Relaxed structures from a DFT study of interstitial He at the 1/2⟨110⟩ 60° dislocation in Pt (Fm-3m)

They can include metastable forms and reference structures, such as a clean host or a free molecule. Learned potentials proposed many of the starting structures, and made any amorphous part.

The host after the guest has left (Pt630), relaxed in PBEsol with the first 426 atoms held:
630
Lattice="42.2779 0 -0.6929 1.1936 27.1104 0.6847 0 0 8.3149" pbc="T T T"
Pt 19.886 1.14 -0.294
Pt 26.504 3.087 -0.287
Pt 40.86 10.074 -0.264
Pt 42.398 12.442 -0.335
Pt 14.929 1.365 -0.198
Pt 28.166 5.28 -0.194
Pt 23.306 5.441 -0.23
Pt 25.012 7.633 -0.173
Pt 39.349 7.726 -0.17
Pt 36.134 9.88 -0.16
Pt 41.211 3.319 -0.053
Pt 33.006 5.25 -0.098
Pt 37.839 5.403 -0.083
Pt 29.799 7.508 -0.136
Pt 34.577 7.553 -0.115
Pt 31.403 9.778 -0.118
Pt 26.667 9.852 -0.117
Pt 23.578 12.271 -0.046
Pt 25.168 14.496 0.01
Pt 20.491 14.74 0.061
Pt 22.11 16.962 0.119
Pt 6.497 8.136 0.16
Pt 19.104 19.406 0.208
Pt 20.867 21.591 0.25
Pt 3.283 10.302 0.276
Pt 22.611 23.738 0.27
Pt 24.325 25.874 0.278
Pt 1.832 7.935 0.397
Pt 19.376 26.111 0.375
Pt 3.902 3.552 0.641
Pt 0.425 5.613 0.55
Pt 2.385 1.282 0.67
Pt 5.384 5.79 0.67
Pt 7.409 1.505 0.841
Pt 22.359 1.022 1.047
Pt 17.409 1.259 1.143
Pt 24.053 3.176 1.091
Pt 12.444 1.446 1.191
Pt 19.124 3.394 1.151
Pt 9.064 3.68 1.159
Pt 30.59 5.237 1.244
Pt 25.738 5.352 1.16
Pt 20.866 5.542 1.173
Pt 15.929 5.752 1.247
Pt 27.405 7.556 1.227
Pt 22.625 7.728 1.214
Pt 41.734 7.829 1.162
Pt 38.498 9.97 1.181
Pt 14.135 3.605 1.255
Pt 35.419 5.313 1.308
Pt 40.266 5.507 1.277
Pt 10.762 5.854 1.346
Pt 32.19 7.507 1.269
Pt 36.963 7.631 1.253
Pt 17.899 7.949 1.26
Pt 13.284 8.148 1.343
Pt 29.034 9.793 1.27
Pt 33.769 9.811 1.255
Pt 24.306 9.941 1.27
Pt 19.616 10.17 1.302
Pt 25.925 12.167 1.324
Pt 42.171 1.156 1.377
Pt 8.763 8.133 1.436
Pt 14.958 10.408 1.369
Pt 21.236 12.392 1.36
Pt 16.558 12.638 1.411
Pt 22.828 14.614 1.423
Pt 7.009 26.345 1.436
Pt 10.299 10.499 1.458
Pt 11.866 12.784 1.473
Pt 18.149 14.861 1.467
Pt 13.451 15.044 1.499
Pt 8.742 15.061 1.545
Pt 19.773 17.083 1.526
Pt 15.062 17.283 1.539
Pt 10.327 17.362 1.539
Pt 7.154 19.589 1.536
Pt 3.893 21.74 1.505
Pt 8.726 21.892 1.52
Pt 5.439 24.047 1.453
Pt 5.625 10.413 1.583
Pt 7.17 12.741 1.56
Pt 4.032 14.919 1.631
Pt 5.595 17.263 1.58
Pt 21.477 19.298 1.577
Pt 16.719 19.502 1.596
Pt 11.931 19.631 1.558
Pt 23.322 21.483 1.603
Pt 13.566 21.857 1.617
Pt 10.327 24.161 1.561
Pt 4.186 8.041 1.68
Pt 0.937 10.184 1.742
Pt 2.468 12.557 1.679
Pt 18.426 21.693 1.653
Pt 20.14 23.853 1.695
Pt 15.229 24.049 1.711
Pt 21.849 25.993 1.715
Pt 11.971 26.372 1.709
Pt 16.908 26.219 1.792
Pt 2.878 5.714 1.933
Pt 1.406 3.435 2.005
Pt 4.893 1.414 2.082
Pt 6.46 3.672 2.175
Pt 42.398 12.442 2.437
Pt 19.886 1.14 2.478
Pt 9.943 1.492 2.474
Pt 26.504 3.087 2.484
Pt 21.594 3.28 2.498
Pt 23.306 5.441 2.541
Pt 40.859 10.074 2.507
Pt 14.929 1.365 2.573
Pt 16.637 3.508 2.587
Pt 28.166 5.28 2.577
Pt 18.411 5.65 2.59
Pt 8.079 5.824 2.644
Pt 29.799 7.508 2.636
Pt 25.012 7.633 2.599
Pt 39.349 7.726 2.602
Pt 20.252 7.835 2.617
Pt 36.134 9.88 2.612
Pt 41.211 3.319 2.719
Pt 11.615 3.668 2.662
Pt 33.006 5.25 2.674
Pt 37.839 5.403 2.688
Pt 13.394 5.828 2.683
Pt 34.577 7.553 2.657
Pt 15.576 8.061 2.684
Pt 31.403 9.778 2.654
Pt 26.667 9.852 2.654
Pt 21.955 10.049 2.667
Pt 17.285 10.295 2.717
Pt 23.578 12.271 2.726
Pt 11.017 8.177 2.773
Pt 12.629 10.482 2.798
Pt 18.898 12.518 2.77
Pt 14.214 12.732 2.826
Pt 25.168 14.496 2.782
Pt 20.491 14.74 2.833
Pt 2.986 23.939 2.84
Pt 4.534 26.236 2.789
Pt 6.497 8.136 2.932
Pt 7.97 10.47 2.898
Pt 9.519 12.784 2.899
Pt 15.803 14.967 2.87
Pt 11.096 15.078 2.904
Pt 22.11 16.962 2.891
Pt 17.423 17.193 2.923
Pt 7.96 17.331 2.938
Pt 12.695 17.344 2.923
Pt 4.767 19.512 2.939
Pt 9.541 19.634 2.925
Pt 6.312 21.83 2.886
Pt 11.142 21.902 2.95
Pt 7.883 24.131 2.87
Pt 9.486 26.403 2.935
Pt 3.283 10.302 3.048
Pt 4.817 12.664 3.001
Pt 6.387 15.004 2.968
Pt 3.231 17.173 3.01
Pt 19.104 19.406 2.98
Pt 14.325 19.58 2.967
Pt 20.867 21.591 3.021
Pt 15.994 21.783 3.035
Pt 22.611 23.738 3.042
Pt 12.779 24.121 3.044
Pt 24.325 25.874 3.05
Pt 1.679 14.814 3.077
Pt 17.681 23.958 3.103
Pt 19.376 26.111 3.147
Pt 1.832 7.935 3.169
Pt 14.443 26.308 3.173
Pt 0.425 5.613 3.322
Pt 2.385 1.282 3.441
Pt 3.902 3.552 3.412
Pt 5.385 5.79 3.442
Pt 7.409 1.505 3.613
Pt 22.359 1.022 3.818
Pt 17.409 1.259 3.915
Pt 24.053 3.176 3.863
Pt 19.124 3.394 3.923
Pt 9.064 3.68 3.931
Pt 25.738 5.352 3.931
Pt 20.866 5.543 3.944
Pt 41.734 7.829 3.933
Pt 12.444 1.446 3.963
Pt 14.135 3.605 4.027
Pt 30.59 5.237 4.016
Pt 40.266 5.507 4.048
Pt 15.929 5.752 4.018
Pt 32.19 7.507 4.04
Pt 27.405 7.556 3.998
Pt 36.963 7.631 4.025
Pt 22.625 7.728 3.986
Pt 17.9 7.949 4.032
Pt 29.034 9.793 4.042
Pt 33.769 9.811 4.026
Pt 24.306 9.941 4.042
Pt 38.498 9.97 3.953
Pt 42.171 1.156 4.149
Pt 35.419 5.313 4.079
Pt 10.763 5.854 4.118
Pt 13.284 8.148 4.114
Pt 19.616 10.17 4.074
Pt 14.958 10.408 4.14
Pt 25.925 12.167 4.095
Pt 21.236 12.392 4.132
Pt 8.763 8.133 4.208
Pt 10.299 10.499 4.23
Pt 16.558 12.638 4.183
Pt 11.866 12.784 4.245
Pt 22.828 14.614 4.195
Pt 18.149 14.861 4.239
Pt 5.439 24.047 4.225
Pt 7.009 26.345 4.208
Pt 7.17 12.741 4.331
Pt 13.451 15.044 4.271
Pt 8.742 15.061 4.316
Pt 19.773 17.083 4.298
Pt 15.062 17.283 4.311
Pt 10.327 17.362 4.311
Pt 21.477 19.298 4.349
Pt 7.153 19.589 4.308
Pt 11.931 19.631 4.33
Pt 3.893 21.74 4.277
Pt 8.726 21.892 4.292
Pt 10.327 24.161 4.332
Pt 5.625 10.413 4.355
Pt 2.468 12.557 4.45
Pt 4.032 14.919 4.403
Pt 5.595 17.263 4.352
Pt 16.719 19.502 4.367
Pt 23.322 21.483 4.375
Pt 18.426 21.693 4.425
Pt 13.566 21.857 4.389
Pt 4.186 8.041 4.452
Pt 0.937 10.184 4.514
Pt 20.14 23.853 4.467
Pt 15.229 24.049 4.482
Pt 21.849 25.992 4.487
Pt 11.971 26.372 4.48
Pt 16.908 26.219 4.564
Pt 2.878 5.714 4.705
Pt 1.406 3.435 4.777
Pt 4.894 1.414 4.854
Pt 6.46 3.672 4.947
Pt 19.886 1.14 5.25
Pt 9.943 1.492 5.246
Pt 42.398 12.442 5.208
Pt 14.929 1.365 5.345
Pt 26.504 3.087 5.256
Pt 21.594 3.28 5.27
Pt 28.166 5.28 5.349
Pt 23.306 5.441 5.313
Pt 40.859 10.074 5.279
Pt 16.638 3.508 5.359
Pt 11.615 3.668 5.433
Pt 33.006 5.25 5.445
Pt 18.412 5.65 5.362
Pt 8.079 5.824 5.416
Pt 29.799 7.508 5.408
Pt 25.012 7.633 5.37
Pt 34.577 7.553 5.428
Pt 39.349 7.726 5.373
Pt 20.252 7.835 5.389
Pt 31.403 9.778 5.425
Pt 26.667 9.852 5.426
Pt 36.134 9.88 5.384
Pt 21.955 10.049 5.439
Pt 41.211 3.319 5.491
Pt 37.839 5.403 5.46
Pt 13.394 5.828 5.455
Pt 15.576 8.061 5.456
Pt 11.017 8.177 5.545
Pt 17.285 10.295 5.489
Pt 23.578 12.271 5.498
Pt 18.898 12.518 5.542
Pt 12.629 10.482 5.569
Pt 14.214 12.732 5.597
Pt 25.168 14.495 5.554
Pt 20.491 14.74 5.604
Pt 15.803 14.967 5.641
Pt 2.986 23.939 5.612
Pt 7.883 24.131 5.642
Pt 4.534 26.236 5.56
Pt 6.497 8.136 5.703
Pt 7.97 10.47 5.67
Pt 9.519 12.784 5.67
Pt 6.387 15.004 5.739
Pt 11.096 15.078 5.675
Pt 22.11 16.962 5.663
Pt 17.423 17.193 5.695
Pt 7.96 17.331 5.71
Pt 12.695 17.344 5.695
Pt 4.767 19.512 5.711
Pt 9.541 19.634 5.697
Pt 14.325 19.58 5.739
Pt 6.312 21.83 5.658
Pt 11.142 21.902 5.722
Pt 9.486 26.403 5.706
Pt 3.283 10.302 5.819
Pt 4.817 12.664 5.772
Pt 1.679 14.814 5.848
Pt 3.231 17.173 5.782
Pt 19.104 19.406 5.751
Pt 20.867 21.591 5.793
Pt 15.994 21.783 5.807
Pt 22.61 23.738 5.813
Pt 12.779 24.121 5.815
Pt 24.325 25.874 5.822
Pt 1.832 7.935 5.94
Pt 17.68 23.958 5.875
Pt 19.376 26.111 5.919
Pt 14.443 26.308 5.944
Pt 0.425 5.613 6.093
Pt 2.385 1.282 6.213
Pt 3.902 3.552 6.184
Pt 5.385 5.79 6.213
Pt 7.409 1.505 6.384
Pt 22.359 1.022 6.59
Pt 24.053 3.176 6.634
Pt 17.409 1.259 6.687
Pt 12.444 1.446 6.735
Pt 19.124 3.394 6.695
Pt 9.064 3.68 6.702
Pt 25.738 5.352 6.703
Pt 20.866 5.543 6.716
Pt 41.734 7.829 6.705
Pt 38.498 9.97 6.725
Pt 14.135 3.605 6.798
Pt 30.59 5.237 6.788
Pt 40.266 5.507 6.82
Pt 15.929 5.752 6.79
Pt 32.19 7.507 6.812
Pt 27.405 7.556 6.77
Pt 36.963 7.631 6.797
Pt 22.625 7.728 6.758
Pt 17.9 7.949 6.803
Pt 29.034 9.793 6.814
Pt 33.769 9.811 6.798
Pt 24.306 9.941 6.814
Pt 19.616 10.17 6.846
Pt 42.171 1.156 6.921
Pt 35.419 5.313 6.851
Pt 10.762 5.854 6.889
Pt 13.284 8.148 6.886
Pt 14.958 10.408 6.912
Pt 25.925 12.167 6.867
Pt 21.236 12.392 6.904
Pt 8.763 8.133 6.98
Pt 10.299 10.499 7.002
Pt 16.558 12.638 6.954
Pt 11.866 12.784 7.017
Pt 22.828 14.614 6.966
Pt 18.149 14.861 7.011
Pt 13.451 15.044 7.042
Pt 3.893 21.74 7.048
Pt 5.439 24.047 6.996
Pt 7.009 26.345 6.979
Pt 5.625 10.413 7.126
Pt 7.17 12.741 7.103
Pt 8.742 15.061 7.088
Pt 19.773 17.083 7.07
Pt 5.595 17.263 7.123
Pt 15.062 17.283 7.083
Pt 10.327 17.362 7.083
Pt 21.477 19.298 7.12
Pt 16.719 19.502 7.139
Pt 7.153 19.589 7.08
Pt 11.931 19.631 7.101
Pt 23.322 21.483 7.147
Pt 8.726 21.892 7.063
Pt 10.327 24.161 7.104
Pt 4.186 8.041 7.224
Pt 2.468 12.557 7.222
Pt 4.032 14.919 7.174
Pt 18.426 21.693 7.196
Pt 13.566 21.857 7.16
Pt 20.14 23.853 7.239
Pt 0.937 10.184 7.286
Pt 15.229 24.049 7.254
Pt 21.849 25.992 7.259
Pt 16.908 26.219 7.336
Pt 11.971 26.372 7.252
Pt 1.406 3.435 7.549
Pt 2.878 5.714 7.477
Pt 4.893 1.414 7.625
Pt 6.46 3.672 7.718
Pt 9.943 1.492 8.018
Pt 21.594 3.28 8.042
Pt 16.637 3.508 8.131
Pt 18.411 5.65 8.134
Pt 11.615 3.668 8.205
Pt 8.079 5.824 8.187
Pt 13.393 5.828 8.227
Pt 20.252 7.835 8.16
Pt 15.576 8.061 8.227
Pt 21.955 10.049 8.211
Pt 11.017 8.177 8.317
Pt 17.285 10.295 8.261
Pt 12.629 10.482 8.341
Pt 18.898 12.518 8.314
Pt 4.533 26.236 8.332
Pt 7.97 10.47 8.442
Pt 14.214 12.732 8.369
Pt 9.519 12.784 8.442
Pt 15.803 14.967 8.413
Pt 11.096 15.078 8.447
Pt 6.312 21.83 8.429
Pt 2.986 23.939 8.384
Pt 7.883 24.131 8.414
Pt 4.817 12.664 8.544
Pt 6.387 15.004 8.511
Pt 17.423 17.193 8.467
Pt 7.96 17.331 8.482
Pt 12.695 17.344 8.467
Pt 4.767 19.512 8.483
Pt 9.541 19.634 8.468
Pt 14.325 19.58 8.511
Pt 11.142 21.902 8.493
Pt 9.485 26.403 8.478
Pt 1.679 14.814 8.62
Pt 3.231 17.173 8.554
Pt 15.994 21.783 8.578
Pt 17.68 23.958 8.647
Pt 12.779 24.121 8.587
Pt 14.443 26.308 8.716
Pt 24.826 0.915 -0.37
Pt 29.762 0.766 -0.284
Pt 39.26 14.587 -0.259
Pt 37.696 12.225 -0.211
Pt 31.406 2.979 -0.137
Pt 28.277 12.093 -0.078
Pt 32.986 12.081 -0.124
Pt 29.861 14.354 -0.053
Pt 34.557 14.402 -0.139
Pt 34.724 0.798 -0.013
Pt 39.684 1.033 0.012
Pt 36.293 3.096 -0.031
Pt 31.428 16.641 -0.038
Pt 32.962 19.009 -0.016
Pt 26.768 16.726 0.052
Pt 28.441 18.987 0.078
Pt 30.979 21.285 0.076
Pt 23.828 19.183 0.162
Pt 25.807 21.382 0.174
Pt 27.601 23.53 0.166
Pt 29.29 25.691 0.232
Pt 32.672 23.462 0.267
Pt 34.325 25.638 0.584
Pt 36.349 21.351 0.757
Pt 37.831 23.591 0.782
Pt 42.799 23.824 0.781
Pt 39.347 25.862 0.752
Pt 41.306 21.531 0.871
Pt 27.291 0.828 1.023
Pt 39.897 19.209 1.022
Pt 40.049 12.33 1.115
Pt 41.607 14.702 1.062
Pt 38.444 16.842 1.143
Pt 28.954 3.017 1.152
Pt 35.341 12.139 1.224
Pt 36.91 14.48 1.191
Pt 32.248 0.738 1.261
Pt 33.849 3.011 1.324
Pt 30.632 12.061 1.289
Pt 32.209 14.357 1.293
Pt 33.757 16.672 1.293
Pt 35.229 19.006 1.26
Pt 37.199 0.908 1.405
Pt 38.747 3.204 1.354
Pt 27.513 14.403 1.367
Pt 29.097 16.655 1.395
Pt 30.707 18.962 1.419
Pt 2.048 26.11 1.41
Pt 24.441 16.838 1.475
Pt 26.15 19.072 1.509
Pt 28.345 21.308 1.509
Pt 30.121 23.47 1.533
Pt 2.38 19.418 1.59
Pt 33.657 21.318 1.554
Pt 25.098 23.625 1.605
Pt 26.805 25.77 1.62
Pt 0.869 17.07 1.684
Pt 31.791 25.648 1.723
Pt 35.274 23.471 2.023
Pt 36.84 25.73 2.112
Pt 41.839 25.988 2.123
Pt 40.326 23.709 2.188
Pt 42.273 19.315 2.337
Pt 38.854 21.429 2.261
Pt 24.826 0.915 2.402
Pt 40.791 16.96 2.449
Pt 29.762 0.766 2.487
Pt 39.26 14.587 2.512
Pt 37.542 19.102 2.509
Pt 31.406 2.979 2.634
Pt 32.986 12.081 2.648
Pt 37.696 12.225 2.561
Pt 34.557 14.402 2.632
Pt 36.103 16.731 2.608
Pt 36.293 3.096 2.741
Pt 28.277 12.093 2.694
Pt 29.861 14.354 2.719
Pt 31.428 16.641 2.733
Pt 34.724 0.798 2.759
Pt 39.684 1.033 2.783
Pt 26.768 16.727 2.824
Pt 32.962 19.008 2.756
Pt 30.98 21.285 2.848
Pt 28.441 18.987 2.85
Pt 23.828 19.183 2.933
Pt 25.807 21.382 2.946
Pt 1.465 21.637 2.916
Pt 27.601 23.53 2.938
Pt 32.672 23.462 3.038
Pt 29.29 25.691 3.004
Pt 34.325 25.638 3.356
Pt 36.349 21.351 3.529
Pt 39.347 25.862 3.524
Pt 41.306 21.531 3.643
Pt 37.831 23.591 3.554
Pt 42.8 23.824 3.553
Pt 27.291 0.828 3.794
Pt 41.607 14.702 3.833
Pt 39.897 19.209 3.794
Pt 28.954 3.017 3.923
Pt 40.049 12.33 3.886
Pt 38.444 16.842 3.915
Pt 32.248 0.738 4.033
Pt 35.341 12.139 3.996
Pt 36.91 14.48 3.962
Pt 35.229 19.007 4.031
Pt 33.849 3.011 4.096
Pt 38.747 3.204 4.125
Pt 30.632 12.061 4.061
Pt 27.513 14.403 4.138
Pt 32.209 14.357 4.065
Pt 33.757 16.672 4.065
Pt 37.199 0.908 4.177
Pt 29.097 16.655 4.166
Pt 24.441 16.838 4.247
Pt 30.707 18.962 4.191
Pt 2.048 26.11 4.182
Pt 26.15 19.072 4.28
Pt 28.345 21.308 4.281
Pt 33.657 21.317 4.325
Pt 30.121 23.47 4.305
Pt 2.38 19.418 4.362
Pt 25.098 23.625 4.377
Pt 26.805 25.77 4.392
Pt 0.869 17.07 4.455
Pt 31.791 25.648 4.494
Pt 35.274 23.47 4.795
Pt 36.84 25.73 4.884
Pt 41.839 25.988 4.895
Pt 38.854 21.429 5.033
Pt 40.326 23.709 4.96
Pt 42.273 19.315 5.109
Pt 24.826 0.915 5.174
Pt 40.791 16.96 5.22
Pt 29.762 0.766 5.259
Pt 37.696 12.225 5.332
Pt 39.26 14.587 5.284
Pt 37.542 19.102 5.281
Pt 31.406 2.979 5.406
Pt 32.986 12.081 5.419
Pt 34.557 14.402 5.404
Pt 36.102 16.731 5.38
Pt 34.724 0.798 5.53
Pt 36.293 3.096 5.513
Pt 28.277 12.093 5.466
Pt 29.861 14.354 5.49
Pt 31.428 16.641 5.505
Pt 32.962 19.008 5.527
Pt 39.684 1.033 5.555
Pt 26.768 16.726 5.595
Pt 28.441 18.987 5.622
Pt 30.979 21.285 5.619
Pt 23.828 19.183 5.705
Pt 25.807 21.382 5.718
Pt 1.465 21.637 5.688
Pt 27.601 23.53 5.71
Pt 32.671 23.462 5.81
Pt 29.29 25.691 5.775
Pt 34.325 25.638 6.127
Pt 36.349 21.351 6.301
Pt 37.831 23.591 6.326
Pt 42.799 23.824 6.325
Pt 39.347 25.862 6.296
Pt 41.306 21.531 6.415
Pt 27.291 0.828 6.566
Pt 41.607 14.702 6.605
Pt 39.897 19.209 6.566
Pt 28.954 3.017 6.695
Pt 40.049 12.33 6.658
Pt 36.91 14.48 6.734
Pt 38.444 16.842 6.686
Pt 32.248 0.738 6.804
Pt 30.632 12.061 6.832
Pt 35.341 12.139 6.768
Pt 32.209 14.357 6.836
Pt 33.757 16.673 6.837
Pt 35.229 19.007 6.803
Pt 37.199 0.908 6.948
Pt 33.849 3.011 6.867
Pt 38.746 3.204 6.897
Pt 27.513 14.403 6.91
Pt 29.097 16.655 6.938
Pt 24.441 16.838 7.019
Pt 30.707 18.962 6.963
Pt 2.048 26.11 6.954
Pt 26.15 19.072 7.052
Pt 2.38 19.418 7.133
Pt 28.345 21.308 7.053
Pt 33.657 21.318 7.097
Pt 30.12 23.47 7.077
Pt 25.098 23.625 7.148
Pt 0.869 17.07 7.227
Pt 26.805 25.769 7.163
Pt 31.79 25.648 7.266
Pt 35.275 23.471 7.566
Pt 40.326 23.709 7.731
Pt 36.84 25.73 7.656
Pt 41.839 25.988 7.667
Pt 38.854 21.429 7.805
Pt 42.273 19.315 7.88
Pt 40.791 16.96 7.992
Pt 37.542 19.102 8.053
Pt 36.102 16.731 8.151
Pt 1.465 21.637 8.459

The defect in the perfect supercell (HePt243), relaxed in PBEsol with the first 33 atoms held:
244
Lattice="21.6026 0 1.3858 12.0015 20.3671 1.3858 0 0 8.3149" pbc="T T T"
Pt 5.601 4.526 1.386
Pt 12.002 6.789 1.386
Pt 6.401 2.263 2.772
Pt 3.2 4.526 2.772
Pt 8.001 4.526 2.772
Pt 24.003 6.789 2.772
Pt 16.002 9.052 2.772
Pt 20.803 9.052 2.772
Pt 17.602 11.315 2.772
Pt 5.601 4.526 4.157
Pt 12.002 6.789 4.157
Pt 21.603 6.789 4.157
Pt 18.402 9.052 4.157
Pt 6.401 2.263 5.543
Pt 3.2 4.526 5.543
Pt 8.001 4.526 5.543
Pt 24.003 6.789 5.543
Pt 16.002 9.052 5.543
Pt 20.803 9.052 5.543
Pt 17.602 11.315 5.543
Pt 5.601 4.526 6.929
Pt 12.002 6.789 6.929
Pt 21.603 6.789 6.929
Pt 18.402 9.052 6.929
Pt 6.401 2.263 8.315
Pt 3.2 4.526 8.315
Pt 8.001 4.526 8.315
Pt 24.003 6.789 8.315
Pt 16.002 9.052 8.315
Pt 20.803 9.052 8.315
Pt 17.602 11.315 8.315
Pt 21.603 6.789 9.701
Pt 18.402 9.052 9.701
Pt 2.409 0.005 1.383
Pt 7.203 0.002 1.384
Pt 12.001 0.001 1.381
Pt 16.798 0.021 1.382
Pt 4.005 2.265 1.385
Pt 8.8 2.264 1.384
Pt 13.596 2.27 1.386
Pt 18.399 2.287 1.383
Pt 10.401 4.525 1.385
Pt 15.198 4.536 1.384
Pt 7.2 6.785 1.384
Pt 16.802 6.795 1.385
Pt 8.801 9.043 1.384
Pt 13.602 9.053 1.383
Pt 10.409 11.294 1.379
Pt 15.205 11.314 1.38
Pt 12.013 13.571 1.365
Pt 13.624 15.842 1.377
Pt 30.601 15.704 2.659
Pt 27.137 18.153 2.746
Pt 0.023 0.011 2.778
Pt 4.805 0.002 2.769
Pt 9.601 0.001 2.769
Pt 14.403 0.012 2.774
Pt 19.258 0.09 2.784
Pt 1.61 2.269 2.772
Pt 11.2 2.263 2.769
Pt 15.999 2.29 2.768
Pt 20.82 2.286 2.768
Pt 12.799 4.529 2.771
Pt 17.601 4.545 2.77
Pt 22.406 4.53 2.771
Pt 4.8 6.784 2.771
Pt 9.601 6.785 2.771
Pt 14.401 6.793 2.771
Pt 19.204 6.796 2.771
Pt 6.402 9.042 2.77
Pt 11.202 9.046 2.77
Pt 25.605 9.044 2.769
Pt 7.999 11.305 2.763
Pt 12.805 11.311 2.762
Pt 22.394 11.309 2.768
Pt 27.21 11.305 2.768
Pt 9.613 13.548 2.766
Pt 14.406 13.577 2.761
Pt 19.197 13.577 2.768
Pt 23.98 13.572 2.768
Pt 28.807 13.6 2.771
Pt 11.234 15.841 2.764
Pt 16.006 15.844 2.767
Pt 20.794 15.841 2.767
Pt 25.584 15.838 2.768
Pt 12.811 18.112 2.761
Pt 17.605 18.107 2.768
Pt 22.395 18.107 2.771
Pt 31.986 18.095 2.771
He 28.992 16.834 3.184
Pt 11.999 0.002 4.149
Pt 10.402 11.307 4.149
Pt 12.012 13.57 4.136
Pt 13.608 15.844 4.148
Pt 2.408 0.003 4.157
Pt 7.202 0.002 4.156
Pt 16.789 0.086 4.195
Pt 4.004 2.265 4.157
Pt 8.8 2.264 4.155
Pt 13.599 2.267 4.155
Pt 18.407 2.303 4.166
Pt 10.4 4.526 4.156
Pt 15.197 4.538 4.159
Pt 20.006 4.538 4.158
Pt 7.201 6.785 4.157
Pt 16.801 6.796 4.158
Pt 8.801 9.045 4.156
Pt 23.201 9.047 4.156
Pt 13.603 9.051 4.154
Pt 15.205 11.314 4.15
Pt 19.996 11.312 4.157
Pt 24.789 11.29 4.154
Pt 26.336 13.495 4.17
Pt 16.802 13.578 4.152
Pt 21.584 13.572 4.154
Pt 18.4 15.842 4.153
Pt 23.177 15.834 4.152
Pt 15.208 18.108 4.154
Pt 20 18.106 4.155
Pt 24.793 18.098 4.158
Pt 27.81 15.673 4.276
Pt 29.697 18.34 4.271
Pt 30.358 15.873 5.446
Pt 0.003 0.001 5.543
Pt 4.803 0.003 5.541
Pt 9.599 0.003 5.539
Pt 1.602 2.264 5.542
Pt 11.197 2.265 5.539
Pt 20.807 2.269 5.544
Pt 12.799 4.527 5.542
Pt 17.601 4.541 5.546
Pt 22.405 4.528 5.543
Pt 4.8 6.785 5.543
Pt 9.602 6.786 5.542
Pt 14.4 6.793 5.543
Pt 19.204 6.795 5.544
Pt 6.401 9.044 5.544
Pt 11.202 9.049 5.538
Pt 25.602 9.041 5.543
Pt 8.009 11.306 5.543
Pt 12.809 11.307 5.53
Pt 22.392 11.306 5.543
Pt 27.202 11.29 5.55
Pt 9.608 13.586 5.511
Pt 14.411 13.575 5.529
Pt 19.195 13.576 5.54
Pt 11.196 15.831 5.51
Pt 16.005 15.843 5.536
Pt 20.791 15.84 5.541
Pt 12.813 18.1 5.542
Pt 17.606 18.106 5.539
Pt 22.399 18.105 5.54
Pt 27.227 18.089 5.501
Pt 19.207 0.011 5.551
Pt 15.989 2.287 5.551
Pt 28.808 13.536 5.556
Pt 23.966 13.559 5.551
Pt 25.517 15.824 5.581
Pt 32.045 18.113 5.556
Pt 2.405 0.003 6.926
Pt 7.202 0.002 6.927
Pt 11.993 0.006 6.919
Pt 16.793 0.024 6.934
Pt 4.003 2.265 6.927
Pt 8.799 2.265 6.927
Pt 13.594 2.272 6.927
Pt 18.402 2.273 6.931
Pt 10.4 4.526 6.928
Pt 15.198 4.535 6.93
Pt 20.003 4.529 6.928
Pt 7.201 6.786 6.928
Pt 16.801 6.794 6.929
Pt 8.8 9.043 6.927
Pt 23.203 9.049 6.929
Pt 13.603 9.05 6.926
Pt 10.408 11.294 6.914
Pt 15.205 11.313 6.924
Pt 19.997 11.312 6.929
Pt 24.8 11.308 6.929
Pt 12.025 13.563 6.894
Pt 16.803 13.578 6.925
Pt 21.588 13.573 6.929
Pt 26.394 13.57 6.937
Pt 13.625 15.843 6.911
Pt 18.401 15.843 6.924
Pt 23.176 15.844 6.936
Pt 27.994 15.839 6.939
Pt 15.209 18.109 6.924
Pt 20.003 18.106 6.926
Pt 24.805 18.113 6.922
Pt 29.604 18.113 6.938
Pt 26.396 20.363 6.922
Pt 0.012 0 8.311
Pt 4.804 0.003 8.312
Pt 9.6 0.003 8.312
Pt 14.387 0.024 8.297
Pt 19.208 0.01 8.324
Pt 1.608 2.267 8.312
Pt 11.198 2.265 8.312
Pt 15.997 2.277 8.318
Pt 20.805 2.266 8.316
Pt 12.798 4.53 8.314
Pt 17.601 4.536 8.313
Pt 22.403 4.527 8.313
Pt 4.8 6.786 8.314
Pt 9.601 6.784 8.314
Pt 14.4 6.793 8.315
Pt 19.203 6.793 8.314
Pt 6.401 9.047 8.313
Pt 11.204 9.042 8.311
Pt 25.604 9.05 8.314
Pt 8 11.305 8.316
Pt 12.807 11.31 8.304
Pt 22.401 11.312 8.314
Pt 27.205 11.312 8.315
Pt 9.641 13.51 8.257
Pt 14.41 13.577 8.303
Pt 19.198 13.578 8.313
Pt 23.995 13.574 8.316
Pt 28.815 13.565 8.315
Pt 11.28 15.829 8.255
Pt 16.013 15.844 8.309
Pt 20.795 15.841 8.313
Pt 25.577 15.842 8.32
Pt 30.412 15.836 8.271
Pt 12.811 18.11 8.315
Pt 17.606 18.108 8.311
Pt 22.394 18.108 8.312
Pt 27.2 18.108 8.306
Pt 32.019 18.099 8.314
Pt 20.004 4.537 9.698
Pt 23.203 9.05 9.699
Pt 19.999 11.313 9.699
Pt 24.802 11.312 9.701
Pt 16.803 13.578 9.697
Pt 21.594 13.575 9.697
Pt 26.397 13.57 9.71
Pt 18.401 15.843 9.697
Pt 23.19 15.841 9.703
Pt 27.979 15.814 9.654
Pt 15.21 18.108 9.697
Pt 20.001 18.106 9.699
Pt 24.777 18.11 9.684
Pt 29.623 18.135 9.655
